Computed values

[r2SCAN+rVV10//rev-vdW-DF2] step in which adsorbed CH₃C(C)CH and adsorbed O react to give adsorbed CH₃C(C)C and adsorbed OH on Ru(0001) (remark: not checked against measurements): reaction energy relative to isolated adsorbed species, without coadsorbate interactions = 0.85 eV
[optB88-vdW//rev-vdW-DF2] the reaction N(CH3)2* + HCOOH* → HN(CH3)2* + HCOO* on Mo(321) (remark: not checked against measurements): reaction energy relative to isolated adsorbed species, without coadsorbate interactions = -0.28 eV